Simulation summary

With r2SCAN on r2SCAN+rVV10 geometries, we obtain for the reaction Si-C + CH3OH → Si-OCH3 + H-C of one molecule with one Si-C bond in hydrogenated amorphous silicon carbonitride (SiCN:H) with 39% H (modelled as Si36N22C28H54) (at one 1.87 Å bond picked as typical, with the attacked Si bonded to 1 N and 3 C, and the leaving C to 2 H and 2 Si at angles of 105°, 113° and 117° to the bond) (remark: not checked against measurements; the glass is a bond-switching model) an energy of the pre-reaction complex relative to the gas-phase molecule and the bare glass of -0.23 eV.
Calculations on the reaction Si-O + H2O → Si-OH + H-O of one molecule with one Si-O bond in porous organosilicate glass (SiCOH) with two methyl groups to three Si (modelled as Si27C18O45H54) (at one 1.63 Å bond picked for a low product, with the attacked Si bonded to 3 O and 1 C, and the leaving O to 2 Si at an angle of 160° to the bond) with PBE0-D3(BJ) on r2SCAN+rVV10 geometries (remark: not checked against measurements; the glass is a bond-switching model) yield an energy of the pre-reaction complex relative to the gas-phase molecule and the bare glass of -0.23 eV.